Computed values

With r2SCAN+rVV10, we obtain for a shorted metal-ferroelectric-metal structure of Pca2_1 ZrO2(001) with Re(0001) as top and bottom electrodes (t = 8 cation layers, hcp Re strained to film, monodomain, abrupt interfaces, P = 0 for cubic fluorite) (remark: the same calculation in HSE06 missed its lab check; the electrode is strained by up to 6.0%) an electron barrier height for polarization directed away from the interface of 1.51 eV, an n-type SBH (polarization into the interface) of 2.11 eV, a Φ_p (P pointing away from the interface) of 2.93 eV and a depth of the valence-band maximum below the electrode Fermi level (P toward the interface) of 2.33 eV.
Calculations on a shorted metal-ferroelectric-metal structure of Pca2_1 Hf0.5Zr0.5O2(001) with W(110) as top and bottom electrodes (8 cation planes thick, ordered alloy, bcc W strained to fit the film, abrupt single-domain model, polarization counted from cubic fluorite, with 1 O removed for each outermost cation at its top interface, polarized away from the top interface) with RPBE on r2SCAN+rVV10 geometries (remark: the same calculation in HSE06 missed its lab check) yield an electron barrier height for polarization directed away from the interface of 1.34 eV, an n-type SBH (polarization into the interface) of 1.71 eV, a Φ_p (P pointing away from the interface) of 2.83 eV and a depth of the valence-band maximum below the electrode Fermi level (P toward the interface) of 2.46 eV.
With r2SCAN+rVV10, we obtain for a shorted capacitor of tetragonal (P4mm) PbTiO3 (001) between RuO2-ended SrRuO3(001) electrodes (17 cation planes thick, ending in PbO, cubic perovskite SrRuO3 strained to fit the film, abrupt single-domain model, with Ba in place of all the outermost cations at its top interface, polarized toward the top interface) (remark: the same calculation in HSE06 missed its lab check; carriers spilled into the film in r2SCAN+rVV10, so barriers and fields reflect a pinned band edge, not the interface) an electron barrier height for polarization directed away from the interface of 1.16 eV, an n-type SBH (polarization into the interface) of -0.26 eV, a Φ_p (P pointing away from the interface) of 0.77 eV and a depth of the valence-band maximum below the electrode Fermi level (P toward the interface) of 2.19 eV.
Calculations on the short-circuited Pt/PbTiO3/Pt heterostructure (tetragonal P4mm film, all layers (001)-oriented) (monodomain ferroelectric of 17 cation planes with PbO terminations, biaxially strained by -1%, fcc platinum epitaxially strained to it, atomically sharp interfaces) with RPBE on r2SCAN+rVV10 geometries (remark: the same calculation in HSE06 missed its lab check) yield an electron barrier height for polarization directed away from the interface of 1.22 eV, an n-type SBH (polarization into the interface) of 0.80 eV, a Φ_p (P pointing away from the interface) of 0.57 eV and a depth of the valence-band maximum below the electrode Fermi level (P toward the interface) of 0.99 eV.
With PBEsol on r2SCAN+rVV10 geometries, we obtain for a shorted capacitor of polar (Pca21) Hf0.5Zr0.5O2 (111) between Ru(0001) electrodes (6 cation planes thick, ordered alloy, hcp Ru strained to fit the film, abrupt single-domain model, polarization counted from cubic fluorite, with Ta in place of all the outermost cations and 1/2 O added for each outermost cation at its top interface, polarized away from the top interface) (remark: the same calculation in HSE06 missed its lab check) an electron barrier height for polarization directed away from the interface of 1.01 eV, an n-type SBH (polarization into the interface) of 1.76 eV, a Φ_p (P pointing away from the interface) of 3.02 eV and a depth of the valence-band maximum below the electrode Fermi level (P toward the interface) of 2.27 eV.
With RPBE on r2SCAN+rVV10 geometries, we obtain for a ferroelectric o-phase (Pca21) ZrO2 (111) layer between two grounded Mo-terminated MoN (0001) contacts (6 cation layers thick, NiAs-type MoN strained to match the film, abrupt interfaces, single domain, polarization referenced to cubic fluorite) (remark: the same calculation in HSE06 missed its lab check; the film became distorted at an interface) an electron barrier height for polarization directed away from the interface of 1.12 eV, an n-type SBH (polarization into the interface) of 0.93 eV, a Φ_p (P pointing away from the interface) of 2.80 eV and a depth of the valence-band maximum below the electrode Fermi level (P toward the interface) of 3.00 eV.
With HSE06 band edges on the r2SCAN+rVV10 line-up, we obtain for a shorted capacitor of wurtzite Al0.67Sc0.33N (0001) on Pt(111) and under Al(111) (8 cation planes thick, ordered alloy with zigzag chains of the rarer cation, fcc Pt and fcc Al strained to fit the film, abrupt single-domain model, polarized toward the top interface) (remark: this method missed its lab check) an electron barrier height for polarization directed away from the interface of 2.07 eV, an n-type SBH (polarization into the interface) of 1.36 eV, a Φ_p (P pointing away from the interface) of 1.95 eV and a depth of the valence-band maximum below the electrode Fermi level (P toward the interface) of 2.66 eV.
Calculations on a w-Al0.67Sc0.33N(0001) capacitor (Pt(111) electrodes, shorted, V = 0) (8 cation planes thick, ordered alloy with zigzag chains of the rarer cation, at -1% biaxial strain, fcc Pt strained to fit the film, abrupt single-domain model) with RPBE on r2SCAN+rVV10 geometries (remark: the same calculation in HSE06 missed its lab check) yield an electron barrier height for polarization directed away from the interface of 1.78 eV, an n-type SBH (polarization into the interface) of 2.11 eV, a Φ_p (P pointing away from the interface) of 1.33 eV and a depth of the valence-band maximum below the electrode Fermi level (P toward the interface) of 1.00 eV.
Calculations on a shorted capacitor of tetragonal (P4mm) PbZr0.5Ti0.5O3 (001) between VO2-ended SrVO3(001) electrodes (17 cation planes thick, ending in PbO, ordered alloy, cubic perovskite SrVO3 strained to fit the film, abrupt single-domain model) with RPBE on r2SCAN+rVV10 geometries (remark: the same calculation in HSE06 missed its lab check; sensitive to spin; a band edge is near the Fermi level in r2SCAN+rVV10, so carriers may spill into the film) yield an electron barrier height for polarization directed away from the interface of 1.12 eV, an n-type SBH (polarization into the interface) of 0.00 eV, a Φ_p (P pointing away from the interface) of 1.38 eV and a depth of the valence-band maximum below the electrode Fermi level (P toward the interface) of 2.50 eV.
Calculations on a shorted capacitor of polar (Pca21) HfO2 (001) between Ta(110) electrodes (8 cation planes thick, bcc Ta strained to fit the film, abrupt single-domain model, polarization counted from cubic fluorite) with HSE06 band edges on the r2SCAN+rVV10 line-up (remark: this method missed its lab check) yield an electron barrier height for polarization directed away from the interface of 1.85 eV, an n-type SBH (polarization into the interface) of 2.33 eV, a Φ_p (P pointing away from the interface) of 4.32 eV and a depth of the valence-band maximum below the electrode Fermi level (P toward the interface) of 3.84 eV.
With PBEsol with a finer k-mesh on r2SCAN+rVV10 geometries, we obtain for the short-circuited Rh/PbTiO3/Rh heterostructure (tetragonal P4mm film, all layers (001)-oriented) (17 cation planes thick, ending in PbO, fcc Rh strained to fit the film, abrupt single-domain model) (remark: the same calculation in HSE06 missed its lab check) an electron barrier height for polarization directed away from the interface of 0.84 eV, an n-type SBH (polarization into the interface) of 0.64 eV, a Φ_p (P pointing away from the interface) of 0.86 eV and a depth of the valence-band maximum below the electrode Fermi level (P toward the interface) of 1.06 eV.
With LDA on r2SCAN+rVV10 geometries, we obtain for a shorted PbTiO3 FeCAP (P4mm phase, (001) orientation) with SrO-terminated SrIrO3(001) on both sides (monodomain ferroelectric of 17 cation planes with TiO2 terminations, cubic-perovskite-type SrIrO3 epitaxially strained to it, atomically sharp interfaces) (remark: the same calculation in HSE06 missed its lab check; carriers spilled into the film in r2SCAN+rVV10, so barriers and fields reflect a pinned band edge, not the interface) an electron barrier height for polarization directed away from the interface of 1.01 eV, an n-type SBH (polarization into the interface) of -0.21 eV, a Φ_p (P pointing away from the interface) of 0.54 eV and a depth of the valence-band maximum below the electrode Fermi level (P toward the interface) of 1.76 eV.
With RPBE on r2SCAN+rVV10 geometries, we obtain for a PbTiO3(001) thin-film capacitor (polar tetragonal P4mm phase) with Ru-terminated RuAl(001) electrodes at zero bias (short circuit) (abrupt interfaces, CsCl-type RuAl strained to match a single-domain, PbO-terminated film of 17 cation planes) (remark: the same calculation in HSE06 missed its lab check; the electrode is strained by up to 8.0%) an electron barrier height for polarization directed away from the interface of 0.34 eV, an n-type SBH (polarization into the interface) of 0.46 eV, a Φ_p (P pointing away from the interface) of 1.45 eV and a depth of the valence-band maximum below the electrode Fermi level (P toward the interface) of 1.34 eV.
Calculations on the TiN/Al0.67Sc0.33N/TiN stack in short circuit ((0001)-oriented wurtzite film, Ti-terminated (111) electrodes) (ferroelectric: 8 cation layers, single domain, ordering: zigzag minority-cation chains, electrodes: rock-salt TiN strained to the ferroelectric, interfaces: abrupt) with PBEsol in Quantum ESPRESSO on r2SCAN+rVV10 geometries (remark: the same calculation in HSE06 missed its lab check; the electrode is strained by up to 5.6%) yield an electron barrier height for polarization directed away from the interface of 0.57 eV, an n-type SBH (polarization into the interface) of 1.52 eV, a Φ_p (P pointing away from the interface) of 2.36 eV and a depth of the valence-band maximum below the electrode Fermi level (P toward the interface) of 1.41 eV.
With LDA on r2SCAN+rVV10 geometries, we obtain for a shorted capacitor of tetragonal (P4mm) BaTiO3 (001) between RuO2-ended SrRuO3(001) electrodes (17 cation planes thick, ending in BaO, cubic perovskite SrRuO3 strained to fit the film, abrupt single-domain model, with Ca in place of all the outermost cations at its top interface, polarized away from the top interface) (remark: the same calculation in HSE06 missed its lab check; sensitive to spin; a band edge is near the Fermi level in r2SCAN+rVV10, so carriers may spill into the film) an electron barrier height for polarization directed away from the interface of 0.75 eV, an n-type SBH (polarization into the interface) of 0.04 eV, a Φ_p (P pointing away from the interface) of 1.00 eV and a depth of the valence-band maximum below the electrode Fermi level (P toward the interface) of 1.72 eV.
With HSE06 band edges on the r2SCAN+rVV10 line-up, we obtain for a shorted metal-ferroelectric-metal structure of Pca2_1 Hf0.5Zr0.5O2(001) with Mo(110) as top and bottom electrodes (down-polarized monodomain film of 8 cation planes, chemically ordered, abrupt contacts, mismatch taken up by straining the bcc Mo, cubic fluorite as the zero of P, top contact with a complete Al layer replacing the outermost cations and 1/2 O missing per cation replaced) (remark: this method missed its lab check) an electron barrier height for polarization directed away from the interface of 3.11 eV, an n-type SBH (polarization into the interface) of 1.90 eV, a Φ_p (P pointing away from the interface) of 2.65 eV and a depth of the valence-band maximum below the electrode Fermi level (P toward the interface) of 3.87 eV.
With HSE06 band edges on the r2SCAN+rVV10 line-up, we obtain for the short-circuited Zr/wz-GaN/Zr heterostructure with all layers (0001)-oriented (8 cation planes thick, hcp Zr strained to fit the film, single domain) (remark: this method missed its lab check; an electrode reconstructed; an interface reacted; in GaN, electron barriers came out too high and hole barriers too low) an electron barrier height for polarization directed away from the interface of 0.89 eV, an n-type SBH (polarization into the interface) of 2.21 eV, a Φ_p (P pointing away from the interface) of 2.33 eV and a depth of the valence-band maximum below the electrode Fermi level (P toward the interface) of 1.01 eV.
With self-consistent HSE06 on r2SCAN+rVV10 geometries, we obtain for a shorted metal-ferroelectric-metal structure of Pca2_1 Hf0.5Zr0.5O2(001) with Al(111) as top and bottom electrodes (8-cation-layer film, cation-ordered, fcc Al electrodes strained to the film's lattice, monodomain, sharp interfaces, polarization referenced to the cubic fluorite phase) (remark: the same calculation in HSE06 missed its lab check; the electrode is strained by up to 6.9%; a hybrid is unreliable in the metal) an electron barrier height for polarization directed away from the interface of 1.79 eV, an n-type SBH (polarization into the interface) of 1.81 eV, a Φ_p (P pointing away from the interface) of 3.95 eV and a depth of the valence-band maximum below the electrode Fermi level (P toward the interface) of 3.94 eV.
With RPBE on r2SCAN+rVV10 geometries, we obtain for the short-circuited WN/wz-AlN/WN heterostructure (N-terminated electrodes, all layers (0001)-oriented) (film thickness 8 cation planes, NiAs-structured WN strained in-plane to match the film, atomically sharp interfaces, single-domain state) (remark: the same calculation in HSE06 missed its lab check; an electrode reconstructed; sensitive to spin) an electron barrier height for polarization directed away from the interface of 3.52 eV, an n-type SBH (polarization into the interface) of 3.60 eV, a Φ_p (P pointing away from the interface) of 0.83 eV and a depth of the valence-band maximum below the electrode Fermi level (P toward the interface) of 0.74 eV.
Calculations on a KNbO3(001) thin-film capacitor (polar tetragonal P4mm phase) with Co-terminated CoAl(001) electrodes at zero bias (short circuit) (abrupt interfaces, CsCl-type CoAl strained to match a single-domain, NbO2-terminated film of 17 cation planes) with LDA on r2SCAN+rVV10 geometries (remark: the same calculation in HSE06 missed its lab check; sensitive to the k-mesh; carriers spilled into the film in r2SCAN+rVV10, so barriers and fields reflect a pinned band edge, not the interface) yield an electron barrier height for polarization directed away from the interface of 0.31 eV, an n-type SBH (polarization into the interface) of -0.38 eV, a Φ_p (P pointing away from the interface) of 1.21 eV and a depth of the valence-band maximum below the electrode Fermi level (P toward the interface) of 1.89 eV.
With PBEsol with a finer k-mesh on r2SCAN+rVV10 geometries, we obtain for a shorted capacitor of polar (Pca21) Hf0.5Zr0.5O2 (001) between Ti-ended TiN(111) electrodes (8 cation planes thick, ordered alloy, rock-salt TiN strained to fit the film, abrupt single-domain model, polarization counted from cubic fluorite, with 1 O added for each outermost cation at its top interface, polarized away from the top interface) (remark: the same calculation in HSE06 missed its lab check; the film became distorted at an interface) an electron barrier height for polarization directed away from the interface of 1.25 eV, an n-type SBH (polarization into the interface) of 0.37 eV, a Φ_p (P pointing away from the interface) of 2.74 eV and a depth of the valence-band maximum below the electrode Fermi level (P toward the interface) of 3.62 eV.
Calculations on a w-AlN(0001) capacitor (Pt(111) electrodes, shorted, V = 0) (6 cation layers thick, fcc Pt strained to match the film, abrupt interfaces, single domain) with PBEsol with a finer k-mesh on r2SCAN+rVV10 geometries (remark: the same calculation in HSE06 missed its lab check; the film is so thin that its interfaces distort its middle; an electrode reconstructed) yield an electron barrier height for polarization directed away from the interface of 2.98 eV, an n-type SBH (polarization into the interface) of 3.01 eV, a Φ_p (P pointing away from the interface) of 1.24 eV and a depth of the valence-band maximum below the electrode Fermi level (P toward the interface) of 1.20 eV.
Calculations on the TaC/Al0.75Sc0.25N/TaC stack in short circuit ((0001)-oriented wurtzite film, Ta-terminated (111) electrodes) (ferroelectric: 8 cation layers, single domain, ordering: zigzag minority-cation chains, electrodes: rock-salt TaC strained to the ferroelectric, interfaces: abrupt) with RPBE on r2SCAN+rVV10 geometries (remark: the same calculation in HSE06 missed its lab check) yield an electron barrier height for polarization directed away from the interface of 1.48 eV, an n-type SBH (polarization into the interface) of 0.65 eV, a Φ_p (P pointing away from the interface) of 2.12 eV and a depth of the valence-band maximum below the electrode Fermi level (P toward the interface) of 2.95 eV.
With HSE06 band edges on the r2SCAN+rVV10 line-up, we obtain for a shorted capacitor of tetragonal (P4mm) KNbO3 (001) between Ir(001) electrodes (17 cation planes thick, ending in KO, fcc Ir strained to fit the film, abrupt single-domain model) (remark: this method missed its lab check; carriers spilled into the film in r2SCAN+rVV10, so barriers and fields reflect a pinned band edge, not the interface) an electron barrier height for polarization directed away from the interface of 0.76 eV, an n-type SBH (polarization into the interface) of 0.20 eV, a Φ_p (P pointing away from the interface) of 2.15 eV and a depth of the valence-band maximum below the electrode Fermi level (P toward the interface) of 2.71 eV.
Calculations on a shorted capacitor of wurtzite GaN (0001) between Pd(111) electrodes (8 cation planes thick, fcc Pd strained to fit the film, abrupt single-domain model) with RPBE on r2SCAN+rVV10 geometries (remark: the same calculation in HSE06 missed its lab check; in GaN, electron barriers came out too high and hole barriers too low) yield an electron barrier height for polarization directed away from the interface of 1.31 eV, an n-type SBH (polarization into the interface) of 1.09 eV, a Φ_p (P pointing away from the interface) of 0.72 eV and a depth of the valence-band maximum below the electrode Fermi level (P toward the interface) of 0.94 eV.
With RPBE on r2SCAN+rVV10 geometries, we obtain for a shorted capacitor of wurtzite AlN (0001) between W(110) electrodes (10 cation planes thick, bcc W strained to fit the film, abrupt single-domain model) (remark: the same calculation in HSE06 missed its lab check) an electron barrier height for polarization directed away from the interface of 1.73 eV, an n-type SBH (polarization into the interface) of 2.59 eV, a Φ_p (P pointing away from the interface) of 2.62 eV and a depth of the valence-band maximum below the electrode Fermi level (P toward the interface) of 1.76 eV.
With HSE06 band edges on the r2SCAN+rVV10 line-up, we obtain for the short-circuited Re/wz-AlN/Re heterostructure with all layers (0001)-oriented (8 cation planes thick, hcp Re strained to fit the film, abrupt single-domain model) (remark: this method missed its lab check) an electron barrier height for polarization directed away from the interface of 2.68 eV, an n-type SBH (polarization into the interface) of 2.93 eV, a Φ_p (P pointing away from the interface) of 3.00 eV and a depth of the valence-band maximum below the electrode Fermi level (P toward the interface) of 2.75 eV.
Calculations on the short-circuited Fe/BaTiO3/Fe heterostructure (tetragonal P4mm film, all layers (001)-oriented) (TiO2-terminated film of 17 cation planes, bcc Fe electrodes coherently strained to the film, sharp interfaces, monodomain) with LDA on r2SCAN+rVV10 geometries (remark: the same calculation in HSE06 missed its lab check; carriers spilled into the film in r2SCAN+rVV10, so barriers and fields reflect a pinned band edge, not the interface) yield an electron barrier height for polarization directed away from the interface of 0.05 eV, an n-type SBH (polarization into the interface) of -0.22 eV, a Φ_p (P pointing away from the interface) of 1.72 eV and a depth of the valence-band maximum below the electrode Fermi level (P toward the interface) of 2.00 eV.
Calculations on a TiN(111)/t-HfO2(100)/TiN(111) capacitor (P42/nmc film, Ti-terminated electrodes) under short-circuit boundary conditions (8 cation planes thick, clamped to the polar phase's lattice, pseudocubic indices, fourfold axis in the plane along the polar phase's long axis, rock-salt TiN strained to fit the film, abrupt single-domain model) with RPBE on r2SCAN+rVV10 geometries (remark: the same calculation in HSE06 missed its lab check) yield an electron barrier height averaged over both interfaces of 0.78 eV and a hole barrier height averaged over both interfaces of 3.98 eV.
With LDA on r2SCAN+rVV10 geometries, we obtain for a shorted BaTiO3 FeCAP (P4mm phase, (001) orientation) with LaO-terminated LaNiO3(001) on both sides (monodomain ferroelectric of 17 cation planes with TiO2 terminations, cubic-perovskite-type LaNiO3 epitaxially strained to it, atomically sharp interfaces) (remark: the same calculation in HSE06 missed its lab check; carriers spilled into the film in r2SCAN+rVV10, so barriers and fields reflect a pinned band edge, not the interface) an electron barrier height for polarization directed away from the interface of 0.47 eV, an n-type SBH (polarization into the interface) of -0.38 eV, a Φ_p (P pointing away from the interface) of 1.29 eV and a depth of the valence-band maximum below the electrode Fermi level (P toward the interface) of 2.14 eV.
With RPBE on r2SCAN+rVV10 geometries, we obtain for a shorted capacitor of polar (Pca21) Hf0.5Zr0.5O2 (001) on Ti-ended TiN(111) and under W(110) (8 cation planes thick, ordered alloy, rock-salt TiN and bcc W strained to fit the film, abrupt single-domain model, polarization counted from cubic fluorite, polarized toward the top interface) (remark: the same calculation in HSE06 missed its lab check) an electron barrier height for polarization directed away from the interface of 0.99 eV, an n-type SBH (polarization into the interface) of 1.68 eV, a Φ_p (P pointing away from the interface) of 3.19 eV and a depth of the valence-band maximum below the electrode Fermi level (P toward the interface) of 2.50 eV.
Calculations on a shorted MIM structure with VN(001) plates and a (001)-oriented P4mm KNbO3 insulator (17 cation planes thick, ending in NbO2, rock-salt VN strained to fit the film, abrupt single-domain model) with HSE06 band edges on the r2SCAN+rVV10 line-up (remark: this method missed its lab check; sensitive to the k-mesh; carriers spilled into the film in r2SCAN+rVV10, so barriers and fields reflect a pinned band edge, not the interface) yield an electron barrier height for polarization directed away from the interface of -0.11 eV, an n-type SBH (polarization into the interface) of -0.14 eV, a Φ_p (P pointing away from the interface) of 3.02 eV and a depth of the valence-band maximum below the electrode Fermi level (P toward the interface) of 3.05 eV.